First-principles data

Calculations on NH$_3$* on Ir(100) with detailed balance with unit sticking on RPBE//rev-vdW-DF2 (remark: the same calculation in rev-vdW-DF2 missed its lab check on binding energies) yield a log10 of the desorption rate constant in s⁻¹ (200 °C) of 7.3, a log10 of the desorption rate constant in s⁻¹ (300 °C) of 8.6 and a log10 of the desorption rate constant in s⁻¹ (400 °C) of 9.6. Calculations on SiF$_3$CH$_3$ adsorbate on Mo$_5$Si$_3$(110), Si-terminated with detailed balance with unit sticking on optB88-vdW//rev-vdW-DF2 (remark: the same calculation in rev-vdW-DF2 missed its lab check on binding energies) yield a log10 of the desorption rate constant in s⁻¹ (200 °C) of 11.7, a log10 of the desorption rate constant in s⁻¹ (300 °C) of 12.3 and a log10 of the desorption rate constant in s⁻¹ (400 °C) of 12.6. With detailed balance with unit sticking on r²SCAN+rVV10//rev-vdW-DF2, we obtain for HBr adsorbed on Mo/Si-terminated tetragonal MoSi2(110) (remark: the same calculation in rev-vdW-DF2 missed its lab check on binding energies) a log10 of the desorption rate constant in s⁻¹ (200 °C) of 8.3, a log10 of the desorption rate constant in s⁻¹ (300 °C) of 9.4 and a log10 of the desorption rate constant in s⁻¹ (400 °C) of 10.1. With detailed balance with unit sticking on rev-vdW-DF2, we obtain for Al(iPr-amd)I2 adsorbed on Al/Cu-terminated θ-CuAl2(101) (iPr-amd: N,N'-diisopropylacetamidinate) (remark: this method missed its lab check on binding energies; some starts fell apart, so it may be short-lived) a log10 of the desorption rate constant in s⁻¹ (200 °C) of 6.5, a log10 of the desorption rate constant in s⁻¹ (300 °C) of 8.8 and a log10 of the desorption rate constant in s⁻¹ (400 °C) of 10.4. Calculations on CH$_3$OH adsorbed on Al/Cu-terminated η2-CuAl(001) (axes b < c < a) with detailed balance with unit sticking on optB88-vdW//rev-vdW-DF2 (remark: the same calculation in rev-vdW-DF2 missed its lab check on binding energies) yield a log10 of the desorption rate constant in s⁻¹ (200 °C) of 5.9, a log10 of the desorption rate constant in s⁻¹ (300 °C) of 7.6 and a log10 of the desorption rate constant in s⁻¹ (400 °C) of 8.8. Calculations on Al(C$_2$H$_5$)$_3$ adsorbate on D0₂₃-type ZrAl$_3$(110), Al termination with detailed balance with unit sticking on rev-vdW-DF2 (remark: this method missed its lab check on binding energies; some starts fell apart, so it may be short-lived) yield a log10 of the desorption rate constant in s⁻¹ (200 °C) of 4.8, a log10 of the desorption rate constant in s⁻¹ (300 °C) of 7.2 and a log10 of the desorption rate constant in s⁻¹ (400 °C) of 8.9. With detailed balance with unit sticking on r²SCAN+rVV10//rev-vdW-DF2, we obtain for SiF3N(CH3)2 adsorbed on Si/Ti-terminated Ti5Si3(0001) (remark: the same calculation in rev-vdW-DF2 missed its lab check on binding energies; run without spin, with rev-vdW-DF2's change with spin added; the program warned about an electronic state) a log10 of the desorption rate constant in s⁻¹ (200 °C) of -4.8, a log10 of the desorption rate constant in s⁻¹ (300 °C) of -0.7 and a log10 of the desorption rate constant in s⁻¹ (400 °C) of 2.2. Calculations on surface-bound Al(N(CH$_3$)$_2$)2Cl on Ni$_2$Al$_3$(10$\bar{1}$1) with aluminum termination with detailed balance with unit sticking on r²SCAN+rVV10//rev-vdW-DF2 (remark: the same calculation in rev-vdW-DF2 missed its lab check on binding energies) yield a log10 of the desorption rate constant in s⁻¹ (200 °C) of -17.2, a log10 of the desorption rate constant in s⁻¹ (300 °C) of -10.7 and a log10 of the desorption rate constant in s⁻¹ (400 °C) of -6.2. Calculations on Al(N(CH3)2)F2 adsorbed on Al-terminated NiAl(100) with detailed balance with unit sticking on RPBE//rev-vdW-DF2 (remark: the same calculation in rev-vdW-DF2 missed its lab check on binding energies) yield a log10 of the desorption rate constant in s⁻¹ (200 °C) of -2.5, a log10 of the desorption rate constant in s⁻¹ (300 °C) of 1.1 and a log10 of the desorption rate constant in s⁻¹ (400 °C) of 3.6. With detailed balance with unit sticking on RPBE//rev-vdW-DF2, we obtain for CH$_2$CO* on Rh(100) (remark: the same calculation in rev-vdW-DF2 missed its lab check on binding energies) a log10 of the desorption rate constant in s⁻¹ (200 °C) of 5.8, a log10 of the desorption rate constant in s⁻¹ (300 °C) of 7.9 and a log10 of the desorption rate constant in s⁻¹ (400 °C) of 9.4.